formula, space group, functional, result
Ag7In2MgSn2, I4/mmm, DFT-r2SCAN, indium electric field gradient (Vzz) -10.9 ×10²¹ V/m²; EFG asymmetry parameter η at the In site 0.00; abs(CQ) for In 203 MHz; position of the highest-frequency peak in the indium NQR spectrum 33.8 MHz; tin electric field gradient (Vzz) -7.71 ×10²¹ V/m²; EFG asymmetry parameter η at the Sn site 0.02
Na3O2PS2, Pbca, DFT-r2SCAN, phosphorus electric field gradient (Vzz) 2.75 ×10²¹ V/m²; EFG asymmetry parameter η at the P site 0.83
AuInSc, P-62c, DFT-r2SCAN, scandium electric field gradient (Vzz) -1.65 ×10²¹ V/m²; EFG asymmetry parameter η at the Sc site 0.98; abs(CQ) for Sc 8.80 MHz; position of the highest-frequency peak in the scandium NQR spectrum 1.69 MHz; indium electric field gradient (Vzz) 8.35 ×10²¹ V/m²; EFG asymmetry parameter η at the In site 0.82
Al2Sb2Sr, R-3m, r2SCAN+rVV10, strontium electric field gradient (Vzz) 0.51 ×10²¹ V/m²; EFG asymmetry parameter η at the Sr site 0.00; abs(CQ) for Sr 3.73 MHz; position of the highest-frequency peak in the strontium NQR spectrum 0.621 MHz; aluminum electric field gradient (Vzz) -2.72 ×10²¹ V/m²; EFG asymmetry parameter η at the Al site 0.00
Ba4Cu3O9Ti, Pm-3n, r2SCAN+U, barium electric field gradient (Vzz) -14.4 ×10²¹ V/m²; EFG asymmetry parameter η at the Ba site 0.00; abs(CQ) for Ba 82.1 MHz; position of the highest-frequency peak in the barium NQR spectrum 41.0 MHz; copper electric field gradient (Vzz) -2.96 ×10²¹ V/m²; EFG asymmetry parameter η at the Cu site 0.10
As4Ba2LaPa, P2/m, r2SCAN+rVV10, lanthanum electric field gradient (Vzz) 4.76 ×10²¹ V/m²; EFG asymmetry parameter η at the La site 0.47; abs(CQ) for La 23.7 MHz; position of the highest-frequency peak in the lanthanum NQR spectrum 4.96 MHz
ordered K0.5Na0.5GaCl4, R-3, r2SCAN+rVV10, potassium electric field gradient (Vzz) -0.42 ×10²¹ V/m²; EFG asymmetry parameter η at the K site 0.00; abs(CQ) for K 0.616 MHz; position of the highest-frequency peak in the potassium NQR spectrum 0.308 MHz; sodium electric field gradient (Vzz) -0.085 ×10²¹ V/m²; EFG asymmetry parameter η at the Na site 0.00
Ag2CaZn2, I4/mmm, DFT-r2SCAN, calcium electric field gradient (Vzz) 0.52 ×10²¹ V/m²; EFG asymmetry parameter η at the Ca site 0.00; abs(CQ) for Ca 0.518 MHz; position of the highest-frequency peak in the calcium NQR spectrum 0.111 MHz; zinc electric field gradient (Vzz) -2.58 ×10²¹ V/m²; EFG asymmetry parameter η at the Zn site 0.00
Ag2Sc, I4/mmm, DFT-r2SCAN, scandium electric field gradient (Vzz) 0.71 ×10²¹ V/m²; EFG asymmetry parameter η at the Sc site 0.00; abs(CQ) for Sc 3.78 MHz; position of the highest-frequency peak in the scandium NQR spectrum 0.809 MHz; silver electric field gradient (Vzz) -4.62 ×10²¹ V/m²; EFG asymmetry parameter η at the Ag site 0.00
C6H8NO3P, P21, r2SCAN+rVV10, phosphorus electric field gradient (Vzz) 3.25 ×10²¹ V/m²; EFG asymmetry parameter η at the P site 0.07; nitrogen electric field gradient (Vzz) 3.40 ×10²¹ V/m²; EFG asymmetry parameter η at the N site 0.22; abs(CQ) for N 1.68 MHz; position of the highest-frequency peak in the nitrogen NQR spectrum 1.35 MHz
CaMn5P3, Cmcm, DFT-r2SCAN, calcium electric field gradient (Vzz) -1.06 ×10²¹ V/m²; EFG asymmetry parameter η at the Ca site 0.98; abs(CQ) for Ca 1.04 MHz; position of the highest-frequency peak in the calcium NQR spectrum 0.200 MHz
BaSn5, Immm, DFT-r2SCAN, barium electric field gradient (Vzz) -3.71 ×10²¹ V/m²; EFG asymmetry parameter η at the Ba site 0.53; abs(CQ) for Ba 21.2 MHz; position of the highest-frequency peak in the barium NQR spectrum 11.1 MHz
C11H12N2O3S, P-1, r2SCAN+rVV10, sulfur electric field gradient (Vzz) -21.6 ×10²¹ V/m²; EFG asymmetry parameter η at the S site 0.77; abs(CQ) for S 36.3 MHz; position of the highest-frequency peak in the sulfur NQR spectrum 19.9 MHz
Ba2AuIn3Ga4, P-4m2, DFT-r2SCAN, barium electric field gradient (Vzz) -2.65 ×10²¹ V/m²; EFG asymmetry parameter η at the Ba site 0.50; abs(CQ) for Ba 15.1 MHz; position of the highest-frequency peak in the barium NQR spectrum 7.87 MHz
BF13Sn5, P21/c, r2SCAN+rVV10, boron electric field gradient (Vzz) -0.21 ×10²¹ V/m²; EFG asymmetry parameter η at the B site 0.95; abs(CQ) for B 0.204 MHz; position of the highest-frequency peak in the boron NQR spectrum 0.117 MHz
La2PdPt4Si3, P-4m2, DFT-r2SCAN, lanthanum electric field gradient (Vzz) 5.11 ×10²¹ V/m²; EFG asymmetry parameter η at the La site 0.70; abs(CQ) for La 25.4 MHz; position of the highest-frequency peak in the lanthanum NQR spectrum 5.17 MHz; palladium electric field gradient (Vzz) 2.51 ×10²¹ V/m²; EFG asymmetry parameter η at the Pd site 0.00
CsRbPd2O4, Amm2, DFT-r2SCAN, cesium electric field gradient (Vzz) 5.49 ×10²¹ V/m²; EFG asymmetry parameter η at the Cs site 0.39; abs(CQ) for Cs 0.455 MHz; position of the highest-frequency peak in the cesium NQR spectrum 0.096 MHz; rubidium electric field gradient (Vzz) 2.68 ×10²¹ V/m²; EFG asymmetry parameter η at the Rb site 0.59
Ba2Ga3Zn, Cm, DFT-r2SCAN, zinc electric field gradient (Vzz) 0.86 ×10²¹ V/m²; EFG asymmetry parameter η at the Zn site 0.80; abs(CQ) for Zn 2.55 MHz; position of the highest-frequency peak in the zinc NQR spectrum 0.698 MHz
ordered Ba0.5Ca0.5Al, Cmcm, DFT-r2SCAN, barium electric field gradient (Vzz) -2.74 ×10²¹ V/m²; EFG asymmetry parameter η at the Ba site 0.43; abs(CQ) for Ba 15.6 MHz; position of the highest-frequency peak in the barium NQR spectrum 8.04 MHz; calcium electric field gradient (Vzz) 0.85 ×10²¹ V/m²; EFG asymmetry parameter η at the Ca site 0.31
N14O2Pa9, P-3, DFT-r2SCAN, oxygen electric field gradient (Vzz) 0.61 ×10²¹ V/m²; EFG asymmetry parameter η at the O site 0.00; abs(CQ) for O 0.378 MHz; position of the highest-frequency peak in the oxygen NQR spectrum 0.114 MHz
Y3RuAl3Ge2, P-62m, DFT-r2SCAN, aluminum electric field gradient (Vzz) -3.71 ×10²¹ V/m²; EFG asymmetry parameter η at the Al site 0.34; abs(CQ) for Al 13.2 MHz; position of the highest-frequency peak in the aluminum NQR spectrum 3.86 MHz; germanium electric field gradient (Vzz) -7.72 ×10²¹ V/m²; EFG asymmetry parameter η at the Ge site 0.00
Am2K3O6Sr, C2/m, DFT-r2SCAN, strontium electric field gradient (Vzz) 9.81 ×10²¹ V/m²; EFG asymmetry parameter η at the Sr site 0.19; abs(CQ) for Sr 72.4 MHz; position of the highest-frequency peak in the strontium NQR spectrum 12.0 MHz
Hf2PdZn16, R3m, DFT-r2SCAN, palladium electric field gradient (Vzz) -1.80 ×10²¹ V/m²; EFG asymmetry parameter η at the Pd site 0.00; abs(CQ) for Pd 28.7 MHz; position of the highest-frequency peak in the palladium NQR spectrum 8.62 MHz
Cl6GaNa2Y, R3, r2SCAN+rVV10, yttrium electric field gradient (Vzz) 0.31 ×10²¹ V/m²; EFG asymmetry parameter η at the Y site 0.00; gallium electric field gradient (Vzz) 0.97 ×10²¹ V/m²; EFG asymmetry parameter η at the Ga site 0.00; abs(CQ) for Ga 4.01 MHz; position of the highest-frequency peak in the gallium NQR spectrum 2.01 MHz